Computed values

Crystal & System & Theory & Remark & Bader effective charge of the Na being attacked [e] & Atoms-in-molecules (AIM) net charge of the leaving oxygen [e] & AIM charge on the oxygen atom from the reactant molecule [e] & Bader charge of the transferred hydrogen [e] \\
\hline
amorphous Na2Si2O5 network & reaction Na-O + H2O → Na-OH + H-O of one molecule with one Na-O bond, at one 2.33 Å bond picked as typical, with the attacked Na bonded to 5 O, and the leaving O to 1 Si and 3 Na at angles of 94°, 101° and 113° to the bond, in the product & r2SCAN+rVV10 & a learned potential made the glass; other bonds change too; the attacked bond doesn't fully break & 0.86 & -1.47 & -1.40 & 0.64 \\